Simulation summary

CaCo2Si2N [I4/mmm, tetragonal] by r2SCAN meta-GGA => quadrupole coupling size (N) 0.315 MHz, highest NQR line (N) 0.236 MHz
C14H24N6O12S2Zn [P-1] by r²SCAN+rVV10 => quadrupole coupling size (S) 35.4 MHz, highest NQR line (S) 18.3 MHz
YCoBN [P4/nmm] by r2SCAN meta-GGA => quadrupole coupling size (N) 0.348 MHz, highest NQR line (N) 0.261 MHz
C2H10N2O8P2Zn2 [C2/c, monoclinic] by r²SCAN+rVV10 => quadrupole coupling size (Zn) 7.74 MHz, highest NQR line (Zn) 2.16 MHz, field gradient Vzz (C) 3.91 ×10²¹ V/m², field gradient's asymmetry (C) 0.40, field gradient Vzz (P) 0.82 ×10²¹ V/m², field gradient's asymmetry (P) 0.57
Mg2BN2Br [C2/c, monoclinic] by r2SCAN meta-GGA => quadrupole coupling size (B) 3.93 MHz, highest NQR line (B) 1.97 MHz, field gradient Vzz (N) -0.50 ×10²¹ V/m², field gradient's asymmetry (N) 0.40, quadrupole coupling size (N) 0.249 MHz, highest NQR line (N) 0.211 MHz
Sr-Ca-Ag compound SrCa2Ag4 [Immm, orthorhombic] by r2SCAN meta-GGA => quadrupole coupling size (Ca) 0.408 MHz, highest NQR line (Ca) 0.085 MHz
LaNiRhGa2 [P4/nmm] by r2SCAN meta-GGA => quadrupole coupling size (Ni) 12.9 MHz, highest NQR line (Ni) 6.46 MHz, field gradient Vzz (Rh) -4.71 ×10²¹ V/m², field gradient's asymmetry (Rh) 0.00
niobium molybdenum silicide NbMoSi [Pnma, orthorhombic] by r2SCAN meta-GGA => quadrupole coupling size (Mo) 2.56 MHz, highest NQR line (Mo) 0.718 MHz, field gradient Vzz (Si) -1.87 ×10²¹ V/m², field gradient's asymmetry (Si) 0.33
LaNi2B2C [I4/mmm, tetragonal] by r2SCAN meta-GGA => quadrupole coupling size (Ni) 14.1 MHz, highest NQR line (Ni) 7.04 MHz, field gradient Vzz (B) -1.29 ×10²¹ V/m², field gradient's asymmetry (B) 0.00, quadrupole coupling size (B) 1.27 MHz, highest NQR line (B) 0.634 MHz
Tl2TiI4Cl2 [C2/m, monoclinic] by r²SCAN+rVV10 => quadrupole coupling size (Cl) 9.86 MHz, highest NQR line (Cl) 4.97 MHz
NiSO4 [Cmcm] by r²SCAN+U => quadrupole coupling size (S) 1.80 MHz, highest NQR line (S) 0.999 MHz
Na2Mn2OSe2 [I4/mmm, tetragonal] by r2SCAN meta-GGA => quadrupole coupling size (Mn) 56.9 MHz, highest NQR line (Mn) 17.1 MHz, field gradient Vzz (O) -5.09 ×10²¹ V/m², field gradient's asymmetry (O) 0.00, quadrupole coupling size (O) 3.15 MHz, highest NQR line (O) 0.945 MHz
C10H9BrN4OS [P-1, triclinic] by r²SCAN+rVV10 => quadrupole coupling size (S) 37.4 MHz, highest NQR line (S) 19.1 MHz, field gradient Vzz (Br) 74.9 ×10²¹ V/m², field gradient's asymmetry (Br) 0.04, quadrupole coupling size (Br) 559 MHz, highest NQR line (Br) 280 MHz
hafnium titanium iron antimonide Hf8Ti2FeSb5 [I422, tetragonal] by r2SCAN meta-GGA => quadrupole coupling size (Ti) 21.1 MHz, highest NQR line (Ti) 4.52 MHz, field gradient Vzz (Fe) 2.72 ×10²¹ V/m², field gradient's asymmetry (Fe) 0.00
Ni-Pt-Zn compound Ni2Pt5Zn [Pbam, orthorhombic] by r2SCAN meta-GGA => quadrupole coupling size (Zn) 8.22 MHz, highest NQR line (Zn) 2.41 MHz
Sr-Ca-Zn compound Sr2CaZn [P4mm, tetragonal] by r2SCAN meta-GGA => quadrupole coupling size (Zn) 1.05 MHz, highest NQR line (Zn) 0.316 MHz